Simulation summary

With r²SCAN+rVV10, we obtain for the ligand transfer O* + SO2Cl2 → O-SO2Cl* + Cl*, which hands Cl to a top Si atom (originally bonded to 4 O) on amorphous SiO2 at a free-OH density of 1.4 nm⁻² (periodic surface cell, 1.45 nm² in area) (remark: one patch of a glass that a learned potential made; the site is in a strained three-membered ring; the surface is metastable, as it has a lower form) a ΔE_ZPE for the barrier measured from the adsorbed state of -0.03 eV, a ZPE(TS) − ZPE(separated reactants) of 0.01 eV, a zero-point correction to the adsorption energy before reaction of 0.04 eV and a difference in zero-point vibrational energy between the product and the separated reactants of 0.05 eV.
Calculations on the etch step (*Si)(*SiH)2Si(OH) + HF(g) → (*Si)(*SiH)SiF(OH) + *SiH2 (HF breaking the Si-Si chain bond) on H-Si(110) surface with each top Si atom singly terminated (simulation box with 1.25 nm² in-plane area) with r²SCAN+rVV10 yield a zero-point vibrational energy (ZPVE) correction to the barrier height from the adsorbed state of -0.12 eV, a ZPE correction to ETS (referenced to the separated reactants) of -0.05 eV, a ZPE correction to the reactant adsorption energy of 0.08 eV and a zero-point energy difference, product minus isolated reactants of 0.04 eV.